Computed values

## ordered SnWS1.5Se2.5 (P3m1, #156)
LDA results
density of states N(E) averaged over approximately EF ± 0.4 eV: 0.355 states/eV per atom

## Cu3Ag3In2 (R-3m, #166), +1.5% isotropic strain within the (10-10) plane
r2SCAN results
computed Eg: 0.0 eV

## SrSnO3 (Imma, #74), +2% isotropic strain within the (100) plane
PBEsol results
remark: doubtful
harmonic average of the effective mass of holes over crystal directions: 1.608 m₀

## Co9B2Ge4 (I-42m, #121), ε_[001] = +1.5%, uniaxial
PBEsol results
net spin moment: 0.3 μB/atom

## HfMnCoRh (F-43m), +1% uniaxial strain along [001], other dimensions held
rMS-RPBEl results
net spin moment: 1.3 μB/atom

## Hf2TiIrO8 (C2/m, #12)
LDA results
density of states N(E) averaged over approximately EF ± 0.4 eV: 0.395 states/eV per atom
spin polarization around the Fermi energy: -18.34 %
largest on-site spin moment: 0.403 μB

## SrSn3Ti4O12 (Amm2, #38)
r2SCAN results
remark: doubtful
electron effective mass: 1.31 m₀

## WNi7 (Fm-3m, #225), [111] axis strained by +2.4%, remaining dimensions unchanged
LDA results
computed Eg: 0.0 eV

## LaLuV2O8 (I-4m2, #119), -2.4% isotropic strain within the (100) plane
DD-RSH-CAM results
computed minimum direct band gap: 6.035 eV

## CdHgZn2Te4 (Cm), +0.5% biaxial strain in the (001) plane
PBEsol results
average volume per atom: 31 Å3/atom

## PbSi5 (Fmm2)
MACE-MPA-0 (machine-learned potential) results
minimum optical phonon frequency ω_min at the Γ point (imaginary modes negative): 18.53 cm-1

## TiNb3CN3 (P3m1, #156), ε_[11-20] = -1.2%, uniaxial
vdW-DF3-opt2 results
computed Eg: 0.0 eV